Calculated properties

[PBE0-D3(BJ)//ωB97X-D3(BJ)] gaseous FeCp(OH), name: (cyclopentadienyl)(hydroxo)iron (remark: not checked against measurements): vertical ionization energy = 8.00 eV, vertical electron affinity = 0.37 eV, adiabatic electron affinity = 0.51 eV, anion vertical detachment energy = 0.66 eV
[transition-state theory on optB88-vdW//r²SCAN+rVV10] methylated a-SiO2 (SiOCH model) with 2.8 Si-CH3 and 1.4 OH per nm², reaction C2H3O2* + H2O → AcOH + OH* at a full inhibitor layer of acetic acid (bound by AcOH + OH* → C2H3O2* + H2O; 0.7 per nm²), 1.45 nm² slab cell, gas phase at 10 Pa (remark: r2SCAN+rVV10 missed its lab check on layers' densities and losses; one patch of a glass that a learned potential made; the slab may have a lower form): log10 of the net rate per site in s⁻¹, ignoring competing reactions (150 °C) = -0.4, log10 of the net rate per site in s⁻¹, ignoring competing reactions (250 °C) = -0.4, log10 of the net rate per site in s⁻¹, ignoring competing reactions (350 °C) = -0.4, log10 of the net rate per site in s⁻¹, ignoring competing reactions (450 °C) = -0.4